Calculated properties

Calculations on rhombohedral FePtPdNi (R3m) with EAM (force field) yield a Hill shear modulus of 55.91 GPa, an aggregate Young's modulus Y (VRH) of 151.8 GPa, a stiffness matrix element C11 of 280.0 GPa, a stiffness matrix element C12 of 147.9 GPa, a stiffness matrix element C13 of 117.3 GPa and a stiffness matrix element C33 of 271.7 GPa. Calculations on trigonal Al₂AsP (P3m1) with DFT (LDA) yield a Hill shear modulus of 44.34 GPa, an aggregate Young's modulus Y (VRH) of 112.5 GPa, a stiffness matrix element C11 of 146.9 GPa, a stiffness matrix element C12 of 55.10 GPa and a stiffness matrix element C13 of 39.80 GPa.